First-principles data

| Formula | Space group | Theory | Remark | Total magnetic moment per atom [μ_B/atom] |
|---|---|---|---|---|
| Ti<sub>5</sub>Te<sub>4</sub> | I4/m | vdW-DF-cx | - | 0.00 |
| B1 scandium(III) nitride | - | DFT (r2SCAN) | - | 0.00 |
| ordered Mg<sub>0.25</sub>Hg<sub>0.75</sub>S | P-43m | r2SCAN+rVV10 | - | 0.00 |
| TbCr4Al8 | I4/mmm | DFT (r2SCAN) | 4f moments left out | 0.00 |
| BaIn<sub>2</sub>Te<sub>2</sub>S<sub>2</sub> | C2 | r2SCAN+rVV10 | - | 0.00 |
| Mg3SbN | Pm-3m | r2SCAN+rVV10 | - | 0.00 |
| CaCoF5 | C2/c | r2SCAN+U | - | 0.00 |
| YCr(BO<sub>3</sub>)<sub>2</sub> | R-3 | DFT (r2SCAN) | the magnetic order is undecided | 0.00 |
| FeB-type YNi | - | DFT (r2SCAN) | - | 0.00 |
| CuCdAlTe<sub>3</sub> | I-42d | DFT (r2SCAN) | - | 0.00 |
| Mg<sub>2</sub>Cu<sub>3</sub>Zn | P6<sub>3</sub>/mmc | DFT (r2SCAN) | - | 0.00 |
| ZnPdTeO<sub>6</sub> | P4<sub>2</sub>nm | r2SCAN+rVV10 | - | 0.00 |
| dimorphite (tetraarsenic trisulfide) | - | r2SCAN+D4 | - | 0.00 |
| Pb<sub>4</sub>Zr<sub>3</sub>TiO<sub>12</sub> (PZT 75/25) | I4mm | r2SCANh | - | 0.00 |
| NaAgCdS<sub>2</sub> | P2/m | r2SCAN+rVV10 | - | 0.00 |
| lithium niobite (LiNbO<sub>2</sub>) | - | r2SCAN+rVV10 | - | 0.00 |